DFT results

At the rVV10 level, 1T-SiTe2 shows a volume of 29 Å³/atom.
According to r2SCAN, Na2HgSiS2Se2 (space group C2, #5) has a formation energy of -0.8 eV/atom.
According to PBEsol, In6As5N (space group P31m, #157) (-0.5% isotropic strain within the (10-10) plane) has a lowest optical phonon at the zone centre (negative if imaginary) of 40.94 cm⁻¹.
At the optPBE-vdW level, Re2NiSn3 (space group Cmmm, #65) shows a volume of 20 Å³/atom.